Computed values

WC run on CuAgV₄C₂ (space group #187) finished: density of states within about 0.2 eV of the Fermi level = 0.722 states/eV per atom
WC run on La6LuScO2 (space group Fm-3m), -0.5% biaxial strain in the (001) plane finished: density of states within about 0.2 eV of the Fermi level = 0.896 states/eV per atom
WC run on Ir2ZnGa (space group Fm-3m) finished: density of states within about 0.2 eV of the Fermi level = 0.240 states/eV per atom, mean Fermi velocity = 9.704 10⁵ m/s
WC+SOC run on Si4GeSn3 (space group Cmm2), +3% biaxial strain in the (001) plane finished: density of states within about 0.2 eV of the Fermi level = 0.047 states/eV per atom